Computed values

Within r2SCAN, the (103) surface of ThCr2Si2-type Co2SmSi2 (spin-unpolarized) is found to have a work function Φ of 3.99 eV. The (100) surface of BiKO3 (Pn-3) was studied in r2SCAN, where its work function Φ equals 5.01 eV. Within r2SCAN, the (110) surface of AcNdON (P4/mmm) is found to have a work function Φ of 2.48 eV. The (110) surface of HfPd (Cmcm) was studied in r2SCAN, where its work function Φ equals 4.30 eV. The (0001) surface of NiZn3 (P63/mmc) (no spin) was studied in r2SCAN, where its work function Φ equals 4.69 eV. Within r²SCAN+rVV10, the (001) surface of Bi8Rh5 (C2/m) is found to have a work function Φ of 4.06 eV. The (010) surface of Hf3Lu2 (Cmme) was studied in r2SCAN, where its work function Φ equals 2.85 eV. Within r2SCAN, the (210) surface of C15 Rh2Y is found to have a work function Φ of 3.71 eV. The (11-20) surface of Sc2WOs3 (P-3m1) was studied in r2SCAN, where its work function Φ equals 4.40 eV. Within r2SCAN, the (0001) surface of Zr6Na3N8 (P-3m1) is found to have a work function Φ of 3.48 eV. Within r2SCAN, the (101) surface of Al2HfSi (I4/mmm) is found to have a work function Φ of 4.28 eV. Within r2SCAN, the (010) surface of GaZrGe2 (Cmcm) is found to have a work function Φ of 4.81 eV. Within r2SCAN, the (101) surface of Pd3Ta (Pmmn) is found to have a work function Φ of 4.77 eV. The (0001) surface of ordered CuSe0.5S0.5 (P-3m1) was studied in r2SCAN, where its work function Φ equals 6.02 eV. The (11-20) surface of Pd3IrY3 (R-3) was studied in r2SCAN, where its work function Φ equals 3.83 eV. Within r2SCAN, the (101) surface of Sn2Pd (P4/mbm) is found to have a work function Φ of 4.44 eV. Within r2SCAN, the (11-22) surface of Ti2HfAgS6 (P-31m) is found to have a work function Φ of 5.47 eV. Within r2SCAN, the (0001) surface of RuRe2N (P-6m2) is found to have a work function Φ of 5.73 eV. Within r2SCAN, the (011) surface of MnTa3O6 (Immm) is found to have a work function Φ of 3.34 eV. The (109) surface of YNi3P3 (I4/mmm) (no spin) was studied in r2SCAN, where its work function Φ equals 4.23 eV. The (100) surface of Ru4Ta3Li (I4/mmm) was studied in r2SCAN, where its work function Φ equals 4.62 eV. Within r2SCAN, the (10-10) surface of V2Hf (P63/mmc) is found to have a work function Φ of 3.81 eV. Within r²SCAN+rVV10, the (-123) surface of Sc10Cu4Tl5S20 (P-1) is found to have a work function Φ of 5.05 eV. The (3-1-24) surface of Zr6YLa7N14 (R-3) was studied in r2SCAN, where its work function Φ equals 1.55 eV.